DFT results

At the MACE-MPA-0 (machine-learned potential) level, the Vac<sub>Si</sub><sup>0</sup> defect in SiC<sub>7</sub> (space group P-42m) (C-rich chemical potentials, 32 atoms per supercell, biaxial ε<sub>∥</sub> = +0.8% in (001)) shows a formation energy of 5.5 eV.